Calculated properties

## Pt₂Al₃ (P3̄m1), Al_Pt–V_Pt defect complex
RPBE results
remark: the same calculation in r2SCAN missed its lab check on diffusion in compounds
effective formation energy (stoichiometric crystal at 300 °C): 2.84 eV

## W vacancy on Si-terminated W5Si3-type W5Si3(110), bulk-terminated surface
RPBE results
remark: not checked against measurements; its lowest form is Si vacancy plus Si on W's site; uses lower magnetic states in which it wasn't relaxed; another, rearranged cut of this plane is lower
effective formation energy (against the bulk, stoichiometric crystal at 300 °C): 1.61 eV

## Lu adatom on L12 Al₃Lu(111) (Al/Lu-terminated), bulk-terminated surface
PBEsol results
remark: not checked against measurements; this ideal face wouldn't be stable in equilibrium
effective formation energy (against the bulk, stoichiometric crystal at 300 °C): 1.40 eV

## Al2Sc (Fd-3m), Sc on Al's site paired with one Al vacancy
PBEsol results
remark: the same calculation in r2SCAN missed its lab check on diffusion in compounds
effective formation energy (stoichiometric crystal at 300 °C): 2.46 eV

## the Pd adatom on Si-terminated MnP-type PdSi(011), ideal cut, lowest-energy termination
r2SCAN results
remark: not checked against measurements; this ideal face wouldn't be stable in equilibrium
effective formation energy (against the bulk, stoichiometric crystal at 300 °C): 1.23 eV

## adsorbed Si atom on Si/Zr-terminated ZrSi(001) (CrB structure), bulk-terminated surface
PBEsol results
remark: not checked against measurements; this ideal face wouldn't be stable in equilibrium
effective formation energy (against the bulk, stoichiometric crystal at 300 °C): -0.67 eV

## Al₃Zr (Pm3̄m), interstitial aluminum
RPBE results
remark: not checked against measurements
effective formation energy (stoichiometric crystal at 300 °C): 3.21 eV

## YSi (Cmcm), paired Y and Si vacancies
RPBE results
remark: the same calculation in r2SCAN missed its lab check on diffusion in compounds
effective formation energy (stoichiometric crystal at 300 °C): 3.15 eV